* NiSi in Pnma, orthorhombic, single O atom in the nickel vacancy (V_Ni), shifted away from the vacancy centre,, isostructural with MnP, 96 atomic sites per supercell: r²SCAN (remark: not checked against measurements) stabilisation energy relative to O displaced off-centre on an empty Si site, under Si-rich conditions 1.65 eV